At the TASK level, tetragonal barium scandium oxide (Ba2Sc2O5) in P4/mmm, #123 (remark: doubtful) shows a direction-averaged hole mass mh (harmonic mean) of 1.196 m0.
According to r2SCAN+D3(BJ), thortveitite-type In2Ge2O7 in C2/m (+3% shear strain between [001] and [010]) (remark: doubtful) has a direction-averaged hole mass mh (harmonic mean) of 1.387 m0.
At the PBEsol level, SrSn3Ti4O12 in Amm2 (remark: doubtful) shows a direction-averaged hole mass mh (harmonic mean) of 0.749 m0.
At the PBEsol level, CsBi4Te6 in C2/m (+2% biaxial strain in the (100) plane, other dimensions held) shows a direction-averaged hole mass mh (harmonic mean) of 0.158 m0, a strain energy per atom of 6.210 meV atom⁻¹ and an average in-plane stress (σxx + σyy)/2 (tensile > 0) of 1.276 GPa.
At the rVV10 level, C10H18Br2N4S2Sn in P-1 (remark: doubtful: the cell's symmetry or starting geometry may have kept it from a lower structure) shows a direction-averaged hole mass mh (harmonic mean) of 4.265 m0.
At the r²SCAN level, monoclinic C8H8BrNSe2 in P2_1, #4 (under 2 GPa) (remark: doubtful) shows a direction-averaged hole mass mh (harmonic mean) of 2.388 m0.
According to HSE06+D3, monoclinic C5FeO5 in C2/c, #15 (under 8 GPa) (remark: doubtful) has a direction-averaged hole mass mh (harmonic mean) of 4.953 m0.
According to r2SCAN+D3(BJ), triclinic C3H5NTe2 in P-1, #2 (under 4 GPa) has a direction-averaged hole mass mh (harmonic mean) of 0.741 m0.
At the PBEsol level, monoclinic SiTe2 in P2_1/c, #14 (remark: doubtful: it relaxed to a cell whose proportions differ from the given one's by over 8%) shows a direction-averaged hole mass mh (harmonic mean) of 0.295 m0.
According to MGGAC, monoclinic Hf2TeSeH2Br2 in Pm, #6 has a direction-averaged hole mass mh (harmonic mean) of 0.772 m0 and a median ħω of optical transitions of 5.718 eV.
According to r2SCAN+rVV10, monoclinic C12H16CdN2S8 in C2/m, #12 (under biaxial strain of -0.8% in the (010) plane) (remark: doubtful) has a direction-averaged hole mass mh (harmonic mean) of 2.850 m0.
At the LDA level, half-Heusler HfPtPb in F-43m shows a direction-averaged hole mass mh (harmonic mean) of 0.288 m0, a polycrystalline shear modulus in the Voigt-Reuss-Hill approximation of 60.96 GPa, an aggregate Young's modulus Y (VRH) of 161.1 GPa, a C11 of 218.9 GPa and a C12 of 116.0 GPa.
According to r²SCAN, cubic cesium sodium ytterbium iodide (Cs2NaYbI6) in Fm-3m, #225 (remark: doubtful) has a direction-averaged hole mass mh (harmonic mean) of 1.018 m0.
At the r²SCAN level, Hf3ZrO8 in R-3m shows a direction-averaged hole mass mh (harmonic mean) of 0.713 m0.
At the PBEsol level, monoclinic Na2BaSrB2O6 in Cm, #8 (remark: doubtful) shows a direction-averaged hole mass mh (harmonic mean) of 2.267 m0.
At the r²SCAN level, tetragonal barium calcium manganese oxide (BaCaMnO4) in I4mm, #107 (remark: doubtful) shows a direction-averaged hole mass mh (harmonic mean) of 1.361 m0.